[DFT-HSE06] SrCrF5 [C2/c, No. 15], neutral vacant fluorine site (site 1 of 3), 28-atom cell (remark: doubtful): computed widest gap near the Fermi level = 1.796 eV
[vdW-DF-C09] CsRb3Cd2Sn2 [Pm], neutral Rb vacancy (site 1 of 3), 32-atom cell (remark: doubtful: the moment doesn't fit the electron count, so bands are partly filled on this k-mesh): computed widest gap near the Fermi level = 0.255 eV, computed gap between filled and empty levels = 0.000 eV